Calculated properties

Compound & Space group & System & Method & Remark & Result \\
\hline
amorphous-phase MgSiO₃ & - & reaction Si-O + H2 → Si-H + H-O of one molecule with one Si-O bond, activated complex, typical bond of 1.73 Å, Si bonded to 4 O, leaving O to 2 Si and 1 Mg at 94° and 158° to it & r²SCAN+rVV10 & a learned potential made the glass; other bonds change too; a higher saddle may lie on the way & distance between the attacked Si and the leaving O 3.06 Å; distance between the attacked Si and the attacking H of the molecule 1.69 Å; distance between the attacking H of the molecule and the transferred H 0.84 Å; separation between the departing oxygen and the hydrogen being transferred 1.46 Å \\
In-Ga-Zn oxide (amorphous, 2:1:1 metal atomic ratio) & - & O atom (bonded to 1 In and 2 Zn; 2.63 Å from the defect) at an O vacancy (charge 0; the missing O was bonded to 3 In and 1 Zn; nearest metals Zn at 1.5 Å, In at 2.1 Å, In at 2.1 Å, In at 2.6 Å and In at 3.5 Å) & LAK on r²SCAN geometries & such values missed their lab check; a learned potential made the glass; it may ionize in a larger cell & C_Q(¹⁷O) 3.00 MHz \\
a-InGaZnO₄ at a surface coverage of 6.9 OH/nm² & - & reaction OH* + H2S → SH* + H2O (surface group's replacement), in-plane supercell area of 1.16 nm² & r²SCAN+rVV10 & not checked against measurements; a higher saddle may lie on the way; one patch of a glass that a learned potential made; other bonds change too; the saddle covers only a later part of the step & E_act, referenced to an intermediate 0.39 eV; transition-state energy relative to the separated reactants -0.57 eV; overall barrier E_b (biggest climb from any state to a downstream state, up to and including desorption) 1.10 eV \\
amorphous-phase Si₂N₂O & - & reaction Si-O + H2S → Si-SH + H-O of one molecule with one Si-O bond, lowest identified by screening such bonds & r²SCAN on r²SCAN+rVV10 geometries & the same calculation in r2SCAN+rVV10 missed its lab check on reaction energies; a learned potential made the glass; the attacked bond doesn't fully break & ΔE_rxn (vs. free molecule + empty glass, negative = favourable) 0.40 eV \\
aqueous cleavage of the Si-O bond of Si(CH=CH2)(CH3)2-OSiH3 (a cluster model of a silylated oxide or low-k film) by HF & - & 3 additional explicit water molecules, 1 M etchant, associative mechanism & ωB97M-V/C-PCM//B3LYP-D4 & this method missed its lab check; in ωB97M-V/SMD it lies below a neighboring minimum, so is no barrier from that side & free energy at 25 °C of the transition state TS2 for Si–O cleavage with 2-fold H transfer relative to the reactants at infinite separation 105.5 kJ mol⁻¹ \\
α-quartz SiO2 & P3221 & Al on Si's site next to S on O's site, charge +2, C1 symmetry, atom: the defect's Al, with 4 O and 1 Si as neighbours & RPBE at r²SCAN's lattice & - & highest local vibrational mode (LVM) frequency with only this atom allowed to move 629 cm-1 \\
2H-WSe₂:Sn (P63/mmc, [Sn] = 6.7×10²⁰ cm⁻³, 4.17% of W sites) & - & bulk layered solid, neutral supercell doping, frozen undoped r2SCAN+rVV10 lattice, site point group -6m2, scalar-relativistic (no SOC) & TASK on r²SCAN+rVV10 geometries & not checked against measurements; another form is close in energy, and other methods may prefer it; the valence band edge is ill-defined & calculated second-lowest minority-spin impurity band in the forbidden gap, mean energy relative to the valence band edge 1.39 eV; calculated band bottom of the second-lowest minority spin impurity band in the band gap above the valence band maximum 1.20 eV; calculated E_top − E_VBM of the second-lowest minority-spin impurity band in the gap 1.51 eV; occupation of the second minority-spin in-gap impurity band counted up from the lowest 0.0 %; tin fraction of the 2nd-lowest minority-spin impurity band in the gap 18 %; projected weight on the tin dopant's neighbours of the second-lowest minority-spin impurity band in the band gap 38 % \\
gas-phase DEA pathway from MoCl₅(NiPr₂) to the fragment anion NiPr₂⁻ and its neutral counterpart MoCl₅ & - & - & r²SCAN-D4//ωB97X-D3(BJ) & not checked against measurements & E_th (thermochemical, 0 K) 0.41 eV \\
SiCl₂/monoclinic ZrO₂(1̄11) adsorption system, bare surface & - & intact molecule, surface coverage 0.75 nm^-2 & ωB97M-V//r²SCAN+rVV10 & not checked against measurements & E_ads (negative for stable adsorption) -3.15 eV \\
rocksalt MgO & - & Na interstitial (Naᵢ), defects of charge +1, ignoring scattering from mobile carriers & PBEsol (partly with r²SCAN force constants) + T-matrix and Boltzmann transport & the same calculation in r2SCAN missed its lab check on dopants that give free carriers; the defect's scattering is probably a little low; may not be converged in the phonon mesh & lattice thermal conductivity κ_L (300 K, 1e17 defects/cm³) 54.2 W/(m·K); lattice component of the thermal conductivity at 300 K with 1 × 10¹⁸ defects per cm³ 53.5 W/(m·K); phonon contribution to the thermal conductivity at 300 K with 1 × 10¹⁹ defects per cm³ 49.4 W/(m·K); 300 K lattice thermal conductivity at a defect density of 1E20 cm-3 34.2 W/(m·K); lattice thermal conductivity at 300 K for a defect concentration of 1 × 10²¹ cm⁻³ 15.0 W/(m·K) \\
o-HfO₂ & Pca2₁ & Sc-Ti pair (Sc_{Hf}–Ti_{Hf}), spin-1/2 center with charge 0 and roughly C1 symmetry & DD-PBE0 on HSE06 geometries & a lower, rearranged state exists; the electron may be partly the host's own & net unpaired spin on all hafnium atoms combined -0.01 electrons; net unpaired spin on all oxygen atoms combined 1.05 electrons; net unpaired spin on all scandium atoms combined -0.01 electrons; net unpaired spin on all titanium atoms combined -0.03 electrons \\
CuAu-I ordered In₀.₅Ga₀.₅As & - & Si-vacancy pair (Si_{Ga}–V_{In}), In and Ga in alternate (001) planes (the real alloy is mostly random), charge 0, C1 symmetry, atom: the defect's Si, with 4 As as neighbours & r²SCAN & a nearby empty level may soften the modes too much & on-site IFC along the stiffest principal axis (rest of the lattice fixed) 10.9 eV/Å²; on-site IFC (intermediate axis, other atoms fixed) 10.1 eV/Å²; smallest eigenvalue of the on-site force-constant matrix with all other atoms held fixed 9.63 eV/Å² \\
fluorinated m-HfO₂(1̄11) with 18.3 F/nm² & - & reaction Hf(OCH3)3* + F* + Si(CH3)3(OCH3)(g) → Hf(OCH3)4* + SiF(CH3)3(g) at a top Hf atom (originally bonded to 6 F; already out on the surface, 6.3 Å from its lattice site), for a reconstructed variant of the surface, lateral cell area 1.31 nm² & HSE06-D3(BJ)//r²SCAN+rVV10 & not checked against measurements; includes a rearrangement of the surface; the surface has many rebuilt forms, and lower ones may exist; the surface is metastable, as it has a lower form & reaction energy of the ligand's uptake -0.32 eV \\
gaseous LaH(NMe2)2⁻ & - & doublet, anion of: bis(dimethylamido)hydridolanthanum & ωB97X-D3(BJ) & - & La Hirshfeld charge 0.12 e; charge from Hirshfeld population analysis on the lone H bound to the central La -0.32 e; Hirshfeld group charge per coordinated dimethylamide -0.40 e; spin population (Hirshfeld) of the lanthanum atom 0.92; Hirshfeld spin population of the monatomic H ligand on the central La 0.01; integrated Hirshfeld spin density on each dimethylamido ligand 0.03 \\
cubic InP & F4̄3m & Sc dopant on an In site (Sc_{In}), lowest-energy configuration for each charge state & HSE & - & V_rel (q = 0) 1.3 Å^3; strain derivative of the formation energy in charge state 0 under tensile biaxial strain in the (001) plane -5 meV/%; strain derivative of the defect formation energy under uniaxial tension along [110], charge state 0 -2 meV/% \\
In-Ga-Zn oxide (amorphous, 4:1:1 metal atomic ratio) & - & In atom (bonded to 5 O; to 6 O without the defect; 2.27 Å from the defect) at an O vacancy (charge 0; the missing O was bonded to 4 In; nearest metals In at 1.9 Å, In at 2.2 Å, In at 2.3 Å, In at 2.7 Å and In at 3.9 Å) & LAK on r²SCAN geometries & such values missed their lab check, which had only other elements; a learned potential made the glass & ¹¹⁵In quadrupolar coupling constant C_Q 328 MHz \\
Si(GeH₃)₂(OH)-GeH₃ Si-Ge bond oxidation by peracetic acid (PAA) with HF in water, cluster model of SiGe & - & multi-step oxidation pathway, 3 extra explicit waters, 1 mol L⁻¹ pre-associated etchant & PBE0-D3(BJ)/SMD//B3LYP-D4 & this method missed its lab check & free energy of the pre-reaction complex with respect to the isolated reactants at 25 °C 11.1 kJ mol⁻¹; activation free energy ΔG‡ from the isolated reactants to TS1 at 25 °C (H transfer with formation of the Si-O bond) 75.4 kJ mol⁻¹; Gibbs free energy of the intermediate (adduct) relative to the separated reactants at 25 °C 68.2 kJ mol⁻¹; Gibbs free energy of TS2 relative to separated reactants (Ge–O formation, Si–Ge cleavage, O–O cleavage and 2 H transfers, 25 °C) 72.5 kJ mol⁻¹; G(product complex) − G(separated reactants) at 25 °C -417.3 kJ mol⁻¹ \\
atomic Si adsorbed on Al/Cu-terminated η2-CuAl(001) (axes b < c < a) & - & - & r²SCAN+rVV10//rev-vdW-DF2 & the same calculation in rev-vdW-DF2 missed its lab check & E_f (vs. SiH₄(g), H₂(g)) -0.29 eV \\
bare Ag(111) substrate & - & ordered monolayer of the carboxylic acid C8H8O2 (R-COOH → RCOO* + ½ H2, R = benzyl), 3.97 molecules per square nanometre, with 2 in the computational cell & optB88-vdW on rev-vdW-DF2 geometries & not checked against measurements & energy change per molecule on reaction of the gas with the uncoated surface (negative if energy is released) -0.95 eV \\
wurtzite-type GaN with zinc substituted on 16.7% and germanium on 16.7% of the cation sites & - & 0 GPa, one Ga₃₂Zn₈Ge₈N₄₈ quasirandom supercell, spatially uniform +P to −P switching through P6_3/mmc & HSE06 on r²SCAN+rVV10 geometries & not checked against measurements & ferroelectric switching energy barrier 463.3 meV per formula unit \\
diamond-cubic Ge & - & Re on a lattice site (Re_{Ge}), lowest-energy configuration for each charge state & HSE & a charge isn't stable at this strain & charge transition level ε(0/-1) relative to the VBM at +2% biaxial strain in the (001) plane, most favorable defect orientation -0.034 eV \\
W diffusion along the Σ11 (113)[1-10] symmetric tilt grain boundary in bcc Mo & - & - & RPBE & the same calculation in r2SCAN missed its lab check & segregation energy, E_seg, with respect to the most stable bulk site in Mo (negative for attraction) 0.01 eV \\
the sixth transition state in the aqueous cleavage of the Si-N bond of Si(OSiH3)2(NH2)-NHSiH3 (a cluster model of silicon oxynitride) by F⁻ with NH4⁺ & - & 3 further explicit waters, etchant at 1 mol/L, its parts already together, associative path; at this point: Si-N breaks & B3LYP-D4/C-PCM & - & Si–N_LG distance (LG: leaving group) 2.851 Å; magnitude of the imaginary frequency ν‡ 56 cm-1 \\
monoclinic Ga₂O₃ & - & Zn-H pair (Zn_{Ga}–Hᵢ), lowest-energy configuration for each charge state & DD-r²SCAN & not checked against measurements & P_min (q = 0), lowest principal value of the elastic dipole tensor P_ij (P > 0 for expansion) 4.5 eV; second-largest principal component of the elastic dipole tensor for charge state 0 (positive if the defect expands the lattice) 5.5 eV; maximum eigenvalue of the elastic dipole tensor P_ij for q = 0 (positive = expansive) 8.0 eV \\